We ran ωB97X-D3(BJ) on gaseous TiCpH⁺ (doublet, cation of: (cyclopentadienyl)hydridotitanium) and found that its shortest distance from the central titanium atom to a ligand carbon atom is 2.257 angstrom, its longest center-to-ligand Ti–C distance is 2.323 angstrom, its centre-to-ligand Ti–H distance is 1.713 angstrom and its angle between the Ti–Cp centroid vector and the Ti–H bond is 178 deg. When gaseous TiCp(NH2)3⁺ (doublet, rearranged, cation of: triamido(cyclopentadienyl)titanium) is calculated with ωB97X-D3(BJ), the distance between the closest pair of titanium and carbon atoms is 2.459 angstrom and the distance between the closest pair of titanium and nitrogen atoms is 1.878 angstrom. When gaseous Ti(C5Me5)Et3 is calculated with PBE0-D3(BJ), the shortest center-to-ligand Ti-C distance is 2.095 angstrom, the largest Ti-C separation between central Ti and a ligand C is 2.383 angstrom, the q(Ti) of the central atom, IAO is 1.34 e and the Bader charge of the central Ti atom is 1.88 e. We ran ωB97X-D3(BJ) on gaseous TiCp(NMe2)3 (name: (cyclopentadienyl)tris(dimethylamido)titanium) and found that its shortest distance from the central titanium atom to a ligand carbon atom is 2.385 angstrom, its longest center-to-ligand Ti–C distance is 2.414 angstrom, its shortest distance from the central titanium atom to a ligand nitrogen atom is 1.905 angstrom, its longest center-to-ligand Ti–N distance is 1.914 angstrom, its minimum Cp–Ti–N angle is 114 deg and its maximum Cp_cent–Ti–N angle is 118 deg. When gaseous TiCp(OH) (name: (cyclopentadienyl)(hydroxo)titanium) is calculated with ωB97X-D3(BJ), the shortest distance from the central titanium atom to a ligand carbon atom is 2.331 angstrom, the longest center-to-ligand Ti–C distance is 2.396 angstrom, the d(Ti–O) is 1.840 angstrom and the angle between the Ti–Cp centroid vector and the Ti–O bond is 179 deg. We ran PBE0-D3(BJ) on gaseous TiCp2HMe and found that its shortest center-to-ligand Ti-C distance is 2.140 angstrom, its largest Ti-C separation between central Ti and a ligand C is 2.392 angstrom, its Ti-H bond distance, center to ligand is 1.690 angstrom, its q(Ti) of the central atom, IAO is 1.14 e and its Bader charge of the central Ti atom is 1.77 e. When gaseous Ti(MeCp)Me3 is calculated with PBE0-D3(BJ), the shortest center-to-ligand Ti-C distance is 2.085 angstrom, the largest Ti-C separation between central Ti and a ligand C is 2.385 angstrom, the q(Ti) of the central atom, IAO is 1.38 e and the Bader charge of the central Ti atom is 1.92 e. We ran ωB97X-D3(BJ) on gaseous Ti(C5Me5)(OMe)⁻ (doublet, anion of: methoxo(pentamethylcyclopentadienyl)titanium) (remark: a ground state's spin is unsure; more diffuse functions might bind the anion more) and found that its shortest distance from the central titanium atom to a ligand carbon atom is 2.366 angstrom, its longest center-to-ligand Ti–C distance is 2.432 angstrom, its d(Ti–O) is 1.831 angstrom and its C5Me5-Ti-O angle is 178 degrees. When gaseous Ti(C5Me5)(OMe)3 (name: trimethoxo(pentamethylcyclopentadienyl)titanium) is calculated with ωB97X-D3(BJ), the shortest distance from the central titanium atom to a ligand carbon atom is 2.335 angstrom, the longest center-to-ligand Ti–C distance is 2.380 angstrom, the shortest distance from the central titanium atom to a ligand oxygen atom is 1.796 angstrom, the longest center-to-ligand Ti–O distance is 1.846 angstrom, the smallest C5Me5-Ti-O angle is 110 degrees and the largest C5Me5-Ti-O angle is 119 degrees. When gaseous TiCpH (name: (cyclopentadienyl)hydridotitanium) is calculated with ωB97X-D3(BJ), the shortest distance from the central titanium atom to a ligand carbon atom is 2.323 angstrom, the longest center-to-ligand Ti–C distance is 2.397 angstrom, the centre-to-ligand Ti–H distance is 1.830 angstrom and the angle between the Ti–Cp centroid vector and the Ti–H bond is 174 deg.